At the r²SCAN level, V_Mg^0 in Pb3MgS3Se (space group P1, No. 1) (32-atom supercell, elemental reference states) shows a ΔEf of 4.13 eV.
According to PBEsol, V_Zn^0 (site 1 of 8) in Zn4S2SeTe (space group P3m1, No. 156) (48-atom supercell, elemental reference states) has a ΔEf of 1.87 eV.